Simulation summary

| Crystal | Symmetry | System | Theory | Remark | Result |
|---|---|---|---|---|---|
| TaN | P-6m2 | dissolved Ag, rich limits set by the pure elements or spontaneous vacancies, ignoring other compounds | optB86b-vdW on r2SCAN geometries | the same calculation in r2SCAN missed its lab check; may not be converged with the cell's size; this route is in doubt | equilibrium Ea for N-vacancy-assisted diffusion from the ground-state site, Ta-rich 9.52 eV; equilibrium activation energy for diffusion by the N vacancy mechanism, relative to its most stable site (N-rich limit) 17.53 eV |
| cubic ZrN | No. 225 | Pt dissolved, rich limits from the elemental reference phases or the onset of spontaneous vacancy formation, neglecting secondary compound phases | optB86b-vdW on r2SCAN geometries | the same calculation in r2SCAN missed its lab check | equilibrium Ea for N-vacancy-assisted diffusion from the ground-state site, Zr-rich 3.46 eV; equilibrium activation energy for diffusion by the N vacancy mechanism, relative to its most stable site (N-rich limit) 9.04 eV |
| cubic TiN | No. 225 | Mn dissolved, rich limits from the elemental reference phases or the onset of spontaneous vacancy formation, neglecting secondary compound phases | PBEsol on r2SCAN geometries | the same calculation in r2SCAN missed its lab check | equilibrium Ea for N-vacancy-assisted diffusion from the ground-state site, Ti-rich 4.48 eV; equilibrium activation energy for diffusion by the N vacancy mechanism, relative to its most stable site (N-rich limit) 12.10 eV |